Simulation summary

Se2Ti3 (No. 139) | vdW-DF3-opt1 | average DOS within approximately ±0.4 eV of the Fermi level: 0.663 states/eV per atom
PbPd2Sc2 (No. 127) | DFT (LDA) | average DOS within approximately ±0.4 eV of the Fermi level: 0.528 states/eV per atom
NbPd9Ti2 (No. 123) | r²SCAN+SOC | average DOS within approximately ±0.4 eV of the Fermi level: 1.127 states/eV per atom
Pd2Ge (I4/mmm), neutral Ge vacancy, 24-atom cell | DFT (r2SCAN) | average DOS within approximately ±0.4 eV of the Fermi level: 0.314 states/eV per atom
beta-Co, substitutional Ca dopant (Ca_Co), 1 out of 27 | GAM | average DOS within approximately ±0.4 eV of the Fermi level: 1.093 states/eV per atom | spin polarization ratio near the Fermi energy: -76.61 % | largest local spin magnetic moment μ_spin: 1.895 μ_B
Cr6GaGe (No. 200) | N12 | average DOS within approximately ±0.4 eV of the Fermi level: 0.762 states/eV per atom
Hf3S2Se5TaTe (No. 6) | r²SCAN+D3(BJ) | average DOS within approximately ±0.4 eV of the Fermi level: 0.304 states/eV per atom | G_Hill: 24.34 GPa | Hill-averaged Young's modulus: 58.59 GPa | energy of mixing ΔE_mix (reference states: Hf3TaS2Se6 and Hf3TaS2Te6, both in space group P2/m): 10.82 meV per atom | Poisson's ratio (Hill): 0.204
N6Nb5Zr (No. 187) | hybrid DFT (HSE06) | average DOS within approximately ±0.4 eV of the Fermi level: 0.175 states/eV per atom
S3SeSnTi (No. 44), substitutional As on the Se site (As_Se), 1 out of 6 | hybrid DFT (HSE06) | average DOS within approximately ±0.4 eV of the Fermi level: 0.133 states/eV per atom
As4AuLa2Ni3 (No. 115), neutral antisite Ni on the La sublattice (Ni_La), 30 atoms per supercell | DFT (r2SCAN) | average DOS within approximately ±0.4 eV of the Fermi level: 0.460 states/eV per atom
Hf2S3 (No. 148), neutral Hf-site vacancy (V_Hf) (site 1 of 3), 30 atoms per supercell | hybrid DFT (HSE06) | average DOS within approximately ±0.4 eV of the Fermi level: 0.267 states/eV per atom
Y3AlN (Pm-3m) | DFT (r2SCAN) | average DOS within approximately ±0.4 eV of the Fermi level: 0.380 states/eV per atom
Fe4Mn2Ni5Pd (No. 10), substitutional Re on the Mn site (Re_Mn), 1 out of 4 | DFT (r2SCAN) | average DOS within approximately ±0.4 eV of the Fermi level: 0.660 states/eV per atom | spin polarization ratio near the Fermi energy: -28.45 % | total spin moment per cell: 41.81 μ_B | largest local spin magnetic moment μ_spin: 3.811 μ_B
Co3Ru3Ta2 (No. 99), neutral Ru-site vacancy (V_Ru) (next to 4 Co, 4 Ru and 4 Ta), 32 atoms per supercell | TPSS | average DOS within approximately ±0.4 eV of the Fermi level: 1.109 states/eV per atom
B2Rh5Sc2Si (No. 127), substitutional N on the B site (N_B), 1 out of 8 | r²SCAN+SOC | average DOS within approximately ±0.4 eV of the Fermi level: 0.304 states/eV per atom
Au2TaW5 (No. 115) | r²SCAN+SOC | average DOS within approximately ±0.4 eV of the Fermi level: 0.791 states/eV per atom